{"formula": "Mo(N(CH3)2)4 adsorbed on Mo(321) precovered with 16.2 B per nm²", "case": "1.67 nm² cell", "xc": "optB88-vdW//rev-vdW-DF2", "remark": "the same calculation in rev-vdW-DF2 missed its lab check on clean surfaces; includes a transfer of charge that depends on the cell, and is probably overstated", "surface binding energy of the adsorbate, E_b (negative if bound) [eV]": -1.70}
{"formula": "hydroxylated α-cristobalite SiO2(101) (single silanols, 4.9 OH/nm²)", "case": "reaction O-H* + ZnMe2 → O-ZnMe* + CH4 (first ligand exchange), 1.63 nm² supercell", "xc": "rev-vdW-DF2//r²SCAN+rVV10", "remark": "r2SCAN+rVV10 missed its lab check on barriers", "reaction barrier with respect to the adsorbed initial state [eV]": 0.60, "transition state energy E_TS referenced to the non-interacting reactants [eV]": 0.21, "reverse activation barrier E_a,r with respect to the adsorbed products [eV]": 1.49, "overall kinetic barrier (largest E_later − E_earlier over all pairs of states, counting desorption) [eV]": 0.60}
{"formula": "NbC (columbium carbide)", "sg": "No. 225", "case": "bound O–vacancy pair, with the vacancy on the Nb site,, O coordinated to 5 Nb, host C in off-lattice positions, vacancy formation energy included, O referenced to O2 gas and removed Nb to elemental Nb", "xc": "r²SCAN+rVV10 on rescaled r²SCAN geometries", "remark": "not checked against measurements; the defect's cell may have distorted, which slightly raises its energy", "heat of solution without zero-point correction [eV]": 2.18, "solution energy E_sol with r²SCAN ZPE [eV]": 2.19}
{"formula": "CdS (cadmium monosulfide)", "sg": "No. 216", "case": "under uniaxial tension along [110], all other stress components relaxed", "xc": "r²SCAN", "Cauchy stress at 15% tensile strain [GPa]": 5.30, "Cauchy stress at 17.5% tensile strain [GPa]": 5.48, "Cauchy stress at 20% tensile strain [GPa]": 5.42, "Cauchy stress at 22.5% tensile strain [GPa]": 4.61}
{"formula": "bare (0001) surface of α-Al2O3", "case": "surface Al atom (bonded to 3 O, and to F of the adsorbate; 0.3 Å above the adsorbate-free surface's top heavy atom; one of 3 alike) beside intact adsorbed TaF5, 0.73 nm⁻² coverage", "xc": "PBEsol ΔSCF on r²SCAN+rVV10 geometries", "remark": "its lab check passed, but had no case like this", "Al 2p3/2 BE shift from the substrate signal [eV]": 0.66}
{"formula": "gaseous hmds", "case": "name: bis(trimethylsilyl)aminyl radical", "xc": "binary-encounter-Bethe (BEB) theory on G0W0 levels//ωB97X-D3(BJ)", "remark": "not checked against measurements", "⟨σ_ion v⟩ for Maxwellian electrons at kT_e = 2 eV [m³/s]": 5.9e-16, "⟨σ_ion v⟩ for Maxwellian electrons at kT_e = 3 eV [m³/s]": 5.3e-15, "⟨σ_ion v⟩ for Maxwellian electrons at kT_e = 5 eV [m³/s]": 3.7e-14, "⟨σ_ion v⟩ for Maxwellian electrons at kT_e = 10 eV [m³/s]": 2e-13}
{"formula": "Si (Fd-3m) with Be on 3.12% of the Si sites (1.5×10²¹ cm⁻³)", "case": "periodic array of neutral dopants, at the undoped r2SCAN lattice, no spin-orbit coupling", "xc": "LAK on r²SCAN geometries", "remark": "not checked against measurements", "ΔE_V on doping (host-core aligned) [eV]": 0.349, "remaining spectral weight at the top of the valence band [%]": 90, "Be contribution to the valence band maximum [%]": 7.6, "CBM energy of the doped crystal relative to the pristine CBM, after alignment at the host cores [eV]": 0.195, "remaining spectral weight at the bottom of the conduction band [%]": 98, "Be character of the CBM [%]": 1.0}
{"formula": "In-Ga-O in the amorphous phase (In:Ga at. ratio 3:1)", "case": "O atom (bonded to 3 In and 1 Ga; 3.79 Å from the defect) at interstitial H (charge -1; as H on metal; nearest metals Ga at 1.6 Å, In at 2.3 Å, In at 3.0 Å, Ga at 3.4 Å and In at 3.5 Å)", "xc": "LAK on r²SCAN geometries", "remark": "such values missed their lab check; a learned potential made the glass; usually not the lowest form at this charge; includes a lasting rearrangement of the glass", "C_Q (e²qQ/h) of ¹⁷O [MHz]": -3.10}
{"formula": "acidic Si–O hydrolysis (cluster: Si(CH3)3-OH, model for: low-k SiCOH, etchant: aq. H3O⁺)", "case": "explicit solvation by 3 extra waters, 1 molar etchant, direct channel, not via an adduct", "xc": "LC-ωPBE-D3(BJ)/SMD//B3LYP-D4", "remark": "this method missed its lab check; the change with temperature is unreliable; a lower path may exist; probably too high, as the hydronium must stay beside the bond", "log10(k_Eyring/s⁻¹) per bond at 80 °C with 1 mol/L etchant": 1.2, "log10(k_Eyring/s⁻¹) per bond at 160 °C with 1 mol/L etchant": 2.1}
{"formula": "Ga-Zn-O in the amorphous phase (Ga:Zn at. ratio 5:1)", "case": "O atom (bonded to 3 Ga at 1.85 to 1.95 Å), quenched structure 3, no defects", "xc": "HSE06 on r²SCAN geometries", "remark": "such values missed their lab check; a learned potential made the glass", "C_Q (e²qQ/h) of ¹⁷O [MHz]": 5.17}
{"formula": "In-Zn-O in the amorphous phase (In:Zn at. ratio 2:1)", "case": "O atom (bonded to 2 In and 1 Zn; to 3 In and 1 Zn without the defect; 1.91 Å from the defect) at interstitial H (charge -1; as a hydroxyl; nearest metals Zn at 2.4 Å, In at 2.5 Å, Zn at 2.6 Å, In at 2.8 Å and In at 3.1 Å)", "xc": "r²SCAN", "remark": "such values missed their lab check; a learned potential made the glass; metals trap two of the electrons, and in HSE06 such forms are almost never as stable as charge +1; includes a lasting rearrangement of the glass", "C_Q (e²qQ/h) of ¹⁷O [MHz]": 2.46, "electric field gradient asymmetry parameter": 0.71}
{"formula": "reaction Ru(Me-amd)2(CO)2* + O* → Ru(CH3NC(CH3)NCH2)(Me-amd)(CO)2* + OH* on Ru(0001) precovered with 5.0 O per nm²", "case": "1.59 nm² cell, Me-amd: N,N'-dimethylacetamidinate", "xc": "harmonic transition-state theory on optB88-vdW//rev-vdW-DF2", "remark": "the same calculation in rev-vdW-DF2 missed its lab check on clean surfaces' barriers; may be too fast, as any rise to the separated fragments isn't counted", "base-10 logarithm of the per-site forward rate constant in s⁻¹ at 200 °C and unit coverages": -1.9, "base-10 logarithm of the per-site forward rate constant in s⁻¹ at 300 °C and unit coverages": 0.6, "base-10 logarithm of the per-site forward rate constant in s⁻¹ at 400 °C and unit coverages": 2.4}
{"formula": "CuAu-I ordered In0.5Ga0.5As", "sg": "No. 115", "case": "defect pair of an In vacancy and Si substituting for In (VIn–SiIn), chemically ordered alloy, most stable configuration at every charge state", "xc": "r²SCAN", "remark": "not checked against measurements", "lowest principal value of the defect elastic dipole, q = -2, Fermi energy at the valence-band maximum (expansion positive) [eV]": -18.5, "intermediate principal component of the defect elastic dipole in charge state -2, Fermi energy at the valence-band maximum, positive for a defect that expands the host [eV]": -17.0, "largest elastic dipole eigenvalue at charge -2, Fermi energy at the valence-band maximum (positive if the lattice expands) [eV]": -13.3}
{"formula": "perovskite CaTiO3 with Ca partly replaced by 1 La and 1 K in 8 formula units", "case": "lowest arrangement found, stress-free, space group R3, pseudocubic axes a ≤ b ≤ c", "xc": "PBEsol", "remark": "the same calculation in r2SCAN+rVV10 missed its lab check; the perovskite cell's tilts and polarity may come from its cation order; the cell is polar, so this may be a frozen ferroelectric's response", "frequency of the soft mode polarized along a [cm-1]": 59, "wavenumber of the soft transverse optical phonon polarised along b [cm-1]": 59, "soft-mode frequency along the c axis [cm-1]": 59, "Δε_soft/ε_ion along a": 0.56, "soft-mode fraction of the ionic dielectric constant along b": 0.56, "proportion of the ionic dielectric response along c arising from the soft phonon": 0.56}
{"formula": "HfF4 (100)", "case": "ligand transfer F* + BCl3 → Cl* + BFCl2, which hands Cl to a top Hf atom (originally bonded to 6 F; already with 1 Cl in place of as many F), 1.52 nm² surface cell", "xc": "HSE06-D3(BJ)//r²SCAN+rVV10", "remark": "r2SCAN+rVV10 missed its lab check on barriers; a more strongly bound state lies off this path; no saddle was found", "overall barrier height with desorption, max(E_j − E_i) for state j after state i [eV]": 0.48}
{"formula": "interstitial oxygen near the interface between amorphous ZrO2 and the underlying amorphous Al2O3", "case": "0.2 Å into amorphous Al2O3 from interface 2, bonded to 1 Al + 1 O + 2 Zr at charge 0 and to 2 Al + 1 Zr at charge -2", "xc": "HSE06", "remark": "one site in one model; a metastable level; the defect moves or rebonds away from this site; not converged with the cell's size; its depth differs with its charge; this method missed its lab check; includes rebonding", "Franck–Condon (vertical) transition level from charge -1 to -2, above E_v of a-ZrO2 [eV]": 3.78, "energy gained by relaxing the defect in charge state -2 from the geometry of charge state -1 [eV]": 2.18, "Franck–Condon (vertical) transition level from charge -2 to -1, above E_v of a-ZrO2 [eV]": 0.21, "energy gained by relaxing the defect in charge state -1 from the geometry of charge state -2 [eV]": 1.39, "mass-weighted atomic displacement on charge capture or emission, ΔQ (-1/-2) [amu^½ Å]": 17.0}
{"formula": "GaEt3 adsorbed on fluorinated bixbyite In2O3(111), with 3.4 bridging F per nm²", "case": "associative (non-dissociative) adsorption at 0.56 nm⁻²", "xc": "r²SCAN+rVV10", "remark": "not checked against measurements; at best metastable, as a reacted form is lower in r2SCAN+rVV10", "adsorption energy, negative when adsorption is favourable [eV]": -1.43}
{"formula": "aqueous conversion of [Zn(C2H3O2)3(H2O)3]⁻ (octahedral, singlet, ligand bound by 3 carboxyl O) to [Zn(C2H3O2)3]⁻ (octahedral, singlet, ligand bound by 6 carboxyl O)", "case": "balanced by liquid water; ligand, in any protonation state: acetate", "xc": "r²SCAN-D4/SMD//B3LYP-D4 with no outer waters", "remark": "not checked against measurements", "standard-state Gibbs free energy change (25 °C) [kJ/mol]": -6.7}
{"formula": "amorphous In-Ga oxide (In:Ga = 2:1)", "case": "O atom (bonded to 3 In; to 3 In and 1 Ga without the defect; 3.34 Å from the defect) at interstitial H (charge +1; as a hydroxyl; nearest metals Ga at 2.3 Å, In at 2.4 Å, Ga at 2.6 Å, In at 3.0 Å and In at 3.4 Å)", "xc": "r²SCAN", "remark": "not checked against measurements; a learned potential made the glass; without the cell's charged background, about 0.2 eV higher per unit of positive charge; with the core hole its sign may differ", "O 1s binding energy shift in the initial-state approximation, relative to the O mean in the pristine film [eV]": -0.12, "initial-state O 1s core-level shift (CLS) from the same atom's binding energy in the pristine structure [eV]": -0.07}
{"formula": "SnS-type SnSiS2 monolayer, SiS side up and SnS side down", "case": "displacement oriented along the diagonal, cell and atoms relaxed", "xc": "r²SCAN+rVV10", "remark": "not checked against measurements; the gap closes away from the polar form, so it's sensitive to the k-mesh", "energy relative to the polar phase [meV per 4-atom cell]": 174.63}
{"formula": "ordered AlSb0.125As0.875", "sg": "No. 216", "case": "F substituting for As (FAs), ordered alloy, 24g, Al×4 at 2.47 Å on average", "xc": "DD-RSH-CAM", "r_min(F–Al), charge state q = +2 [Å]": 1.86, "displacement of F from the lattice site in charge state +2 [Å]": 1.07, "r_min(F–Al), charge state q = 0 [Å]": 1.89, "displacement of F from the lattice site in charge state 0 [Å]": 1.30}
{"formula": "sphalerite-type cadmium(II) telluride", "case": "Tc substituting for Cd (TcCd), total magnetic moment 4 μB for q = +1 and 5 μB for q = 0", "xc": "HSE06", "remark": "the spin is unsure; from an extrapolated curve; such barriers missed their lab check, and real ones can be far lower", "activation barrier for capture of an electron at charge +1, Marcus model [eV]": 0.97, "classical activation energy for hole capture at charge 0, from the CC diagram [eV]": 0.00, "Marcus barrier for hole capture in charge state 0 [eV]": 0.01}
{"formula": "amorphous In-Ga oxide (In:Ga = 1:2)", "case": "Ga atom (bonded to 4 O; to 5 O without the defect; 3.72 Å from the defect) at an O vacancy with one H 3.4 Å away (charge +1; as H on metal; the missing O was bonded to 1 In and 3 Ga; the metals nearest to the vacant site are Ga at 1.8 Å, Ga at 2.0 Å, Ga at 2.2 Å, In at 2.7 Å and Ga at 3.3 Å)", "xc": "r²SCAN", "remark": "not checked against measurements; a learned potential made the glass; without the cell's charged background, about 0.2 eV higher per unit of positive charge; with the core hole its sign may differ", "Ga 1s binding energy shift in the initial-state approximation, relative to the Ga mean in the pristine film [eV]": -0.37, "initial-state Ga 1s core-level shift (CLS) from the same atom's binding energy in the pristine structure [eV]": -0.09}
{"formula": "hydroxylated hexagonal La2O3(0001) at a coverage of 10.0 OH per nm²", "case": "reaction O-H* + SiH3(NiPr2) → O-SiH3* + HNiPr2 (first ligand exchange), 1.20 nm² surface cell", "xc": "RPBE//r²SCAN+rVV10", "remark": "not checked against measurements", "precursor-state adsorption energy before reaction (negative = bound) [eV]": 0.30, "reaction energy from separated reactants to separated products [eV]": -0.85, "energy of reaction from isolated reactants to adsorbed products, before any product desorbs [eV]": -0.40, "desorption energy E_des (gaseous product) [eV]": -0.45}
{"formula": "In-Zn-O in the amorphous phase (In:Zn at. ratio 1:2)", "case": "Zn atom (bonded to 5 O at 1.89 to 2.40 Å), quenched structure 4, no defects", "xc": "r²SCAN", "remark": "such values missed their lab check; a learned potential made the glass", "C_Q(⁶⁷Zn) [MHz]": -28.7, "electric field gradient asymmetry parameter": 0.50}
{"formula": "InN(000-1) with adsorbed H", "case": "reaction In(CH3)3(g) + H* → In(CH3)2* + CH4(g) (exchange with a surface group; the molecule's C atom bonds to the surface group's H atom, and the rest of the molecule stays on the surface) at a surface N atom, θ(H) = 3/4, in-plane cell area 1.30 nm²", "xc": "r²SCAN+rVV10", "ZPE(TS) − ZPE(adsorbed state) [eV]": -0.14, "ZPE correction to the transition state energy, referenced to the separated reactants [eV]": -0.10, "ZPE shift of the initial-state adsorption energy (before reaction) [eV]": 0.04, "zero-point energy correction to the reaction energy from the separated reactants to the separated products [eV]": 0.00}
{"formula": "Ga-Zn-O in the amorphous phase (Ga:Zn at. ratio 1:1)", "case": "Zn atom (bonded to 5 O at 2.01 to 2.25 Å), quenched structure 7, no defects", "xc": "r²SCAN", "remark": "such values missed their lab check; a learned potential made the glass", "C_Q(⁶⁷Zn) [MHz]": 14.7, "electric field gradient asymmetry parameter": 0.42}
{"formula": "ordered Hf0.5Zr0.5O2", "sg": "No. 7", "case": "defect pair of a H interstitial and an O vacancy (H(i)–V(O)), 2Hf+1Zr-coordinated O site (mean 2.11 Å), net spin polarization 0 μB in the +3 charge state and 1 μB in the +2 charge state", "xc": "r²SCAN", "remark": "one charge is never the lowest (negative U); the pair isn't bound at some charges; from an extrapolated curve; such barriers missed their lab check, and real ones can be far lower", "classical barrier for electron capture at charge state +3 (configuration-coordinate diagram) [eV]": 0.07}
{"formula": "short-circuited Mo(110)/Hf0.5Zr0.5O2(001)/Mo(110) capacitor with a polar Pca2_1 film", "case": "8 cation planes thick, ordered alloy, bcc Mo strained to fit the film, single domain, polarization counted from cubic fluorite, with Sn in place of all the outermost cations at its top interface, polarized away from the top interface", "xc": "r²SCAN+rVV10", "remark": "the same calculation in HSE06 missed its lab check; an interface reacted", "Φ_n (P pointing away from the interface) [eV]": 2.38, "electron Schottky barrier height with polarization pointing toward the interface [eV]": 1.50, "Φ_p (P pointing away from the interface) [eV]": 2.21, "p-type Schottky barrier with polarisation pointing towards the interface [eV]": 3.10}
{"formula": "bare Si(001)-2×1", "case": "band of the antisymmetric Si-C stretch of C bonded to four Si (mixed with the rock of SiH3 bonded to Si; rock of SiH2 bonded to C and Si; the lower in wavenumber of 2 such; one mode per cell) at the reacting site after the step Si2H6(g) → Si2H5* + H* (at the two atoms of one dimer (bare Si and bare C)), cell area 2.4 nm²", "xc": "PBEsol", "remark": "not checked against measurements; the product may have lower forms; less sure, as it couples to atoms that were held; rough, from few k-points", "total in-plane IR intensity per cell (both components added) [km/mol]": 230}
{"formula": "γ-indium(II) selenide", "case": "Te substituting for Se (TeSe), Wyckoff 3a site, 3-fold coordinated by In, mean neighbour distance 2.65 Å", "xc": "r²SCAN+rVV10 with HSE06 band edges", "only stable charge state q [e]": 0.00}
{"formula": "ScN (scandium(III) nitride)", "sg": "No. 225", "case": "under uniaxial tension along [111], all other stress components relaxed", "xc": "r²SCAN", "remark": "past the first instability in r2SCAN", "deformation energy ΔE at 25% strain in tension [meV atom⁻¹]": 802.4, "deformation energy ΔE at 27.5% strain in tension [meV atom⁻¹]": 947.7, "deformation energy ΔE at 30% strain in tension [meV atom⁻¹]": 1099.7, "deformation energy ΔE at 32.5% strain in tension [meV atom⁻¹]": 1257.0, "deformation energy ΔE at 35% strain in tension [meV atom⁻¹]": 1417.5, "deformation energy ΔE at 37.5% strain in tension [meV atom⁻¹]": 1579.9}